Formula; Symmetry; Theory; Remark; Result
Ba6PdSe5; C2/m; r²SCAN+rVV10; -; "electron mass 4° off the [10−1] direction 1.2 m0; electron mass 4° off the [101] direction 1.4 m0; electron mass parallel to the b-axis 3.2 m0"
orthorhombic Ca₂Cu₂Sn; Immm; DFT-r2SCAN; metallic, and in good metals electrons carry most of the heat; "Pugh's ductility index (B/G) 1.93; speed of longitudinal sound waves 4.43 km s⁻¹; speed of sound (transverse waves) 2.45 km s⁻¹; mean sound speed 2.73 km s⁻¹; T_Debye 291 K; κ_min 0.66 W/m-K"
tetragonal HfMo₄Ta₅; P4/mmm; DFT-r2SCAN; -; "Re(ε) at 633 nm 0.31; imaginary part of the relative permittivity at 633 nm 19"
orthorhombic InLuO₃; Pnma; DFT-r2SCAN; -; "C44 51.3 GPa; C55 67.6 GPa; C66 76.9 GPa"